Computed values

HSE06 ΔSCF run on fully strained Al0.25Ga0.75N on (0001) GaN, Al atom (bonded to 4 N at 1.85 to 2.13 Å; 2.0 Å from the defect's centre; 3.3 Å into the Al0.25Ga0.75N from the interface at the Ga face (0001) of GaN) at interstitial H (charge +1; 5.3 Å into the Al0.25Ga0.75N from the interface at the Ga face (0001) of GaN) in a stack (remark: atoms' shifts narrowly missed their lab check; one small model of the interface; the alloy is an ordered stand-in; the frozen core made Al's shifts 12% off in test molecules) finished: E_B(Al 2p) − ⟨E_B⟩(Al 2p inside defect-free Al0.25Ga0.75N) = 1.01 eV
LDA run on barium-doped Hf0.5Zr0.5O2 in the polar Pca2_1 phase, Ba on 6.25% of cation sites with compensating V_O on 3.12% of O sites, in-plane cell vectors of the polar phase's (111) plane scaled by -2% biaxial strain, own orientation of lowest energy, one special quasi-random Hf15Zr15Ba2O62 cell (remark: not checked against measurements) finished: energy relative to the polar orthorhombic Pca2_1 film = 0.0 meV per formula unit
HSE06 run on α-Al2O3 (R-3c), C on Al's site next to Si on Al's site, charge +1, spin 1/2, about C3 symmetry, nucleus: C with 3 O at 1.39 Å, part of the defect and with the most spin finished: smallest-magnitude principal value of the ¹³C hyperfine tensor = 303 MHz, A(¹³C) principal value (second largest in magnitude) = 303 MHz, ¹³C hyperfine principal value A_zz (largest in magnitude) = 544 MHz, core-polarization contribution to the ¹³C isotropic hyperfine coupling constant = -88.0 MHz
r2SCAN+rVV10 run on ZB GaN containing 8.33% lithium and 16.7% zirconium (cation basis), fully relaxed, single Ga36Zr8Li4N48 SQS finished: effective coordination number of N = 3.9, mean bond length at N sites = 1.976 Å
HSE06 run on oxygen vacancy near the interface between Al2O3 and As-terminated GaAs(001), interface 1 (upper GaAs(001), As-terminated, against Al2O3) + 4.0 Å into a-Al2O3, site with 3 bonded Al (remark: one site in one model; one charge is only metastable; not converged with the cell's size; this method missed its lab check; includes rebonding) finished: mass-weighted distortion ΔQ (+1/0) = 9.1 amu^½ Å
HSE06 run on 3C-silicon carbide, nickel at the silicon position, 3C polytype, charge +1, spin 1/2, about C3v symmetry, nucleus: Si with 4 C at 1.87 to 1.89 Å, 3.13 Å from the atom with the most spin, mean of 3 alike (remark: the isotropic part lacks core polarization) finished: ²⁹Si principal hyperfine coupling constant (smallest in magnitude) = -11.0 MHz, ²⁹Si A-tensor principal component of second-largest magnitude = -11.1 MHz, largest-magnitude principal component of A(²⁹Si) = -17.2 MHz
r2SCAN ΔSCF run on a-Ga-Zn-O (cation ratio Ga:Zn = 5:1), O atom (of a hydroxyl; neighbours Ga at 1.83 Å (which has 4 O), Ga at 1.92 Å (3 O); H at 1.054 Å; 1.05 Å from the defect) at interstitial H (charge -1; as a hydroxyl; nearest metals Ga at 2.3 Å, Ga at 2.4 Å, Ga at 2.6 Å, Ga at 2.7 Å and Zn at 3.1 Å) (remark: a learned potential made the glass; metals trap two of the electrons; without the cell's charged background, about 0.2 eV higher per unit of positive charge) finished: O 1s core-level shift (CLS) from the mean O binding energy in the pristine film = 0.80 eV
DD-PBE0 on HSE06 geometries run on A-type lanthanum(III) oxide, chromium at the lanthanum position, charge 0, spin 3/2, about Cs symmetry, nucleus: Cr with 4 O at 1.86 to 1.94 Å, part of the defect and with the most spin finished: site spin magnetisation (Voronoi-cell integration) = 2.782 electrons
rev-vdW-DF2 run on hydroxylated bixbyite In2O3(111), with 3.4 bridging OH per nm², band of the symmetric In-O stretch of OH bonded to three In (mixed with the In-O stretch of OH bonded to Hf and In; one mode per cell) at the reacting site after the step O-H* + HfCl4 → O-HfCl3* + HCl, 1.8 nm² cell (remark: not checked against measurements; noisy force constants; the product may have lower forms; less sure, as it couples to atoms that were held) finished: surface-normal component of the infrared intensity per cell = 4.3 km/mol
rev-vdW-DF2 run on surface reaction CHCCHCHCO_ads → CHCHCCH_ads + CO_ads over Ir(100) finished: stretched C–C distance of the dissociating bond in the transition state = 1.73 Å, absolute value of the transition-state imaginary frequency, frozen slab = 347 cm⁻¹, net QTAIM charge on the adsorbate in the transition state = -0.63 e, ZPE correction to the forward barrier = -0.06 eV
transition-state theory on r2SCAN+rVV10 run on otherwise uncovered (110) surface of InAs, reaction H* + H* → H2(g) (recombinative desorption) at two top atoms that face each other across a trough (In-H and As-H), cell cross-section 1.57 nm² parallel to the surface (remark: this method missed its lab check on barriers) finished: log10 of the rate coefficient for crossing the barrier, in s⁻¹, at 400 °C = 8.7, log10 of the rate coefficient for crossing the barrier, in s⁻¹, at 550 °C = 9.5, log10 of the rate coefficient for crossing the barrier, in s⁻¹, at 700 °C = 10.0
r2SCAN+rVV10 run on unsupported w-ZnO(10-10) film (P6_3mc, 6 cation layers), 1 Mg_Zn in a bare 2×1 cell of 34 Å², dopants in the first subsurface cation layer (remark: not checked against measurements; the k-mesh can miss a band edge) finished: IE (dopant-side face) = 5.92 eV, ionization energy at the surface far from the dopants = 5.92 eV, χ (dopant-side surface) = 4.76 eV, EA (far face) = 4.76 eV, calculated VBM–CBM gap (counting any surface states) = 1.2 eV
r2SCAN+rVV10 run on a rearranged form of α-cristobalite SiO2(101) with NH2, after adsorbing 3.7 HCl per nm², 1.63 nm² cell (remark: the surface is metastable, as it has a lower form) finished: mean Bader charge (added Cl held by hydrogen bonds alone) = -0.78 e
HSE06 run on zircon-type hafnium orthosilicate, yttrium–yttrium defect pair (Y_Hf–Y_Hf), charge 0, spin 1, about C2h symmetry, nucleus: O with 1 Si at 1.60 Å and 2 Hf at 2.13 to 2.29 Å, 2.67 Å from the atom with the most spin, mean of 4 alike (remark: the sign means little, as η is near 1) finished: quadrupolar coupling constant χ of oxygen-17 = 2.55 MHz, quadrupolar asymmetry parameter η_Q = 0.97
r2SCAN on r2SCAN+rVV10 geometries run on clean (10-10)-oriented GaN surface, N atom (in H3N2; bonded to 2 H and N, and to Ga of the surface; donating an H bond to N) of the adsorbed product of the step N2H4 → NHNH2* + H* (N2H4 dissociates at a bond to H), surface concentration Γ = 1.01 nm⁻² (remark: the product may have lower forms) finished: ground-state q_Bader(N) = -0.90 e, Bader charge on N in the core-hole state, including the charge of the hole = -1.04 e, adsorbate Bader electron gain in the core-hole state (overstates charge transfer) = 0.33
r2SCAN ΔSCF on r2SCAN+rVV10 geometries run on clean (111) surface of aluminum, N atom (bonded to 2 C and Si) of intact adsorbed SiMe2(NMe2)2, surface concentration Γ = 0.91 nm⁻² (remark: its lab check passed, but had no case like this; the hole is probably overscreened in this small cell; a charge-transfer final state, so the main line may lie higher) finished: binding energy of the N 1s photoemission line (zero at the Fermi level, calibrated using one measured line) = 400.30 eV
HSE06 on r2SCAN geometries run on amorphous oxide with a metal composition of In:Ga:Zn = 1:2:1, H atom (neighbours Zn at 1.61 Å (which has 4 O), Ga at 1.76 Å (3 O); nearest O at 2.53 and 2.68 Å) at an O vacancy holding one H (charge -1; as H on metal; the missing O was bonded to 2 Ga and 1 Zn; nearest metals Ga at 1.4 Å, Ga at 2.1 Å, Zn at 2.6 Å, Ga at 2.9 Å and Ga at 3.1 Å) (remark: such values missed their lab check, which had only other elements; a learned potential made the glass; it may ionize in a larger cell; metals trap two of the electrons, and in HSE06 such forms are almost never as stable as charge +1) finished: quadrupolar coupling C_Q(²H) = 0.080 MHz, η_Q = 0.15
r2SCAN+rVV10 run on Ag-doped m-HfO2 (P21/c), 6.25 cat% Ag, with 4.69% compensating O vacancies, fully relaxed, single Hf30Ag2O61 SQS (remark: not checked against measurements) finished: shortest pseudocubic lattice parameter = 5.100 Å, median of the three pseudocubic lattice parameters = 5.174 Å, largest pseudocubic lattice parameter = 5.286 Å
r2SCAN+rVV10 run on short-circuited Ru(0001)/ZrO2(111)/Ru(0001) capacitor with a polar Pca2_1 film, 8 cation planes thick, hcp Ru strained to fit the film, abrupt single-domain model, polarization counted from cubic fluorite, planes counted from the interface that the polarization points away from (remark: not checked against measurements) finished: Fermi-level density of states of cation layer 7 = 0.0055 per eV per cation, Fermi-level density of states of cation layer 8 = 0.11 per eV per cation
HSE06 run on F on N's site with added H near the interface of Al2O3 on GaN(0001), 0.4 Å into the GaN from interface 1, the Ga face, (0001), of GaN against Al2O3 (remark: one site in one model; not checked against measurements) finished: energy gain on capture of a free H atom (positive if bound) without change of the charge state +2 = 1.24 eV, energy gain on capture of a free H atom (positive if bound) without change of the charge state +1 = 2.90 eV, hydrogen binding energy referenced to the free atom (Fermi energy at the GaN valence-band maximum, positive if favourable) = 3.56 eV, BE w.r.t. free H atom (positive = bound, midgap E_F in GaN) = 1.95 eV
LC-ωPBE-D3(BJ)/SMD//B3LYP-D4 run on cleavage of the Si–Si bond in the Si cluster model SiF3-SiH2F by aqueous HF2⁻, 3 added explicit waters, c(etchant) = 1 mol/L, along the associative path (remark: this method missed its lab check) finished: free energy of the pre-reaction complex with respect to the isolated reactants at 25 °C = 28.6 kJ/mol, free energy of TS1 (Si–O formation with H transfer) relative to the isolated reactants at 25 °C = 32.0 kJ/mol, Gibbs free energy of the first intermediate (adduct) relative to the separated reactants at 25 °C = -6.6 kJ/mol, Gibbs energy of the second transition state relative to the separated reactants (Si-F forms, Si-O breaks and 3 H transfers, 25 °C) = 19.9 kJ/mol, Gibbs free energy of the second intermediate (adduct) relative to the separated reactants at 25 °C = -21.9 kJ/mol, G(TS3) − ΣG(isolated reactants) for Si–F bond making with H transfer at 25 °C = -2.9 kJ/mol
r2SCAN with a full core hole run on amorphous oxide with a metal composition of In:Ga:Zn = 1:3:6, O atom (neighbours Ga at 1.83 Å (which has 4 O), Ga at 1.85 Å (4 O), Zn at 2.36 Å (5 O)), quenched structure 5, no defects, broadening of 1 eV, energy axis shifted so the ZnO peak matches experiment (remark: such values missed their lab check; a learned potential made the glass) finished: oxygen K-edge photoabsorption onset (defined by σ reaching 0.25 Mb) = 531.87 eV, centre of gravity of the oxygen K-edge X-ray absorption spectrum over 528–548 eV = 538.23 eV, O K-edge XAS peak position (1st of 3 peaks) = 534.4 eV, O K-edge NEXAFS peak energy (2nd peak out of 3) = 541.4 eV, E_peak (O K-edge absorption, peak 3 of 3) = 544.8 eV
r2SCAN on r2SCAN+rVV10 geometries run on clean NiSi(010) (Pnma setting, b the shortest axis), C atom (bonded to 3 H and N; one of 4 alike) of intact adsorbed Hf(NEtMe)4, surface concentration Γ = 0.44 nm⁻² (remark: the thin slab distorts; the surface is metastable, as it has a lower form) finished: ground-state q_Bader(C) = 0.36 e, CLS_max − CLS_min for C 1s over like atoms (initial state) = 0.30 eV
ωB97X-D3(BJ) run on the transition state of the gas-phase protolysis Al(CH3)2Cl + HBr → Al(CH3)2Br + HCl, singlet path finished: d(H–Cl) of the forming bond = 1.61 Å, Mayer bond order between the bond-forming H and Cl atoms = 0.39
LAK on r2SCAN geometries run on amorphous oxide with a metal composition of In:Ga:Zn = 3:2:1, O atom (bonded to 2 In and 1 Ga; 3.56 Å from the defect) at an O vacancy holding two H (charge +2; as one H on metal and a hydroxyl; the missing O was bonded to 2 In and 1 Ga; nearest metals In at 2.0 Å, In at 2.1 Å, Ga at 2.8 Å, Ga at 3.0 Å and Ga at 3.4 Å) (remark: such values missed their lab check; a learned potential made the glass) finished: nuclear quadrupole coupling constant C_Q of ¹⁷O = -3.66 MHz
DD-PBE0 on HSE06 geometries run on monoclinic zirconium oxide, silicon–germanium defect pair (Si_Zr–Ge_Zr), charge -1, spin 1/2, about C1 symmetry, nucleus: O with 3 Zr at 2.12 to 2.19 Å, 2.57 Å from the atom with the most spin (remark: this charge is never the stable one) finished: ¹⁷O isotropic hyperfine coupling constant = -71.1 MHz, ¹⁷O anisotropic HFCC A_aniso (A∥ = A_iso + 2A_aniso) = -13.0 MHz, quadrupolar coupling constant χ of oxygen-17 = -0.57 MHz, site spin magnetisation (Voronoi-cell integration) = 0.094 electrons
ωB97M-V with measured sublimation enthalpies and rev-vdW-DF2's formation energy of the solid run on the reaction 2 Ni(dmap)2(g) + 9/2 [AlH(CH3)2]2(g) → Ni2Al3(s) + 6 Al(CH3)3(g) + 4 CH3N(CH3)CH2C(CH3)O(g) + 13/2 H2(g), dmap: 1-dimethylamino-2-propoxide (remark: this method missed its lab check) finished: reaction enthalpy ΔH at T = 298 K = 1.06 eV
HSE06 run on orthorhombic Sb2Se3 (Pnma), Sn on Se's site, on the 4c site with 3 Sb neighbours at a mean 2.87 Å, with the pure elements as reservoirs (remark: not checked against measurements) finished: ΔH_f (E_F = E_VBM + E_g/2) = 1.29 eV, equilibrium charge state for a mid-gap Fermi level = 0.00 e, formation energy at the VBM for charge state +4 = -1.25 eV, formation energy at the VBM for charge state 0 = 1.29 eV
r2SCAN with HSE06 band edges run on magnesium aluminum oxide spinel (#227), platinum at the magnesium position (remark: spin-orbit coupling matters here, and is left out; less sure for a partly filled d or f shell; an unsure finite-size correction; the host's gap may be too narrow) finished: (2+/3+) CTL above the VBM = 0.84 eV, (2+/3+) CTL below the CBM = 6.34 eV
r2SCAN+rVV10 run on Si30C10O55H30 supercell representing OSG (SiCOH) with 1 terminal methyl per 3 Si, reaction Si-CH3 + CH3OH → Si-OCH3 + CH4 of one molecule with one Si-CH3 bond, bond length 1.83 Å at one typical site, attacked Si: O 1.61, 1.62, 1.64 Å, C 1.83 Å, leaving C neighbours 3 H and 1 Si, angles with the bond 110°, 111°, 112° (remark: not checked against measurements; the glass is a bond-switching model) finished: energy of the pre-reaction complex relative to the gas-phase molecule and the bare glass = -0.24 eV
HSE06 run on interstitial O near the interface of Si2N2O on Si(001), 0.6 Å into the Si from interface 2, bonded to 2 Si at charge 0, bonded to 2 Si at charge -2 (remark: one site in one model; one charge is only metastable; its rebonding leaves an atom further out short of a bond; the defect moves or rebonds away from this site; this method missed its lab check) finished: (-1/-2) charge transition level above the VBM of amorphous Si2N2O = 1.58 eV, thermodynamic transition level (-1/-2), energy below the conduction band minimum of amorphous Si2N2O = 3.43 eV
r²SCAN run on indium on the hafnium site near the interface of a-HfO2 on a-InGaZnO4, 0.4 Å from interface 1 into the amorphous HfO2 layer, 6 O neighbours, Fermi level at the valence-band maximum of amorphous InGaZnO4, elemental references tetragonal In and hcp Hf (remark: one site in one model; not converged with the cell's size; not checked against measurements) finished: defect formation energy E_f for q = 0 = 7.36 eV, defect formation energy E_f for q = -1 = 7.92 eV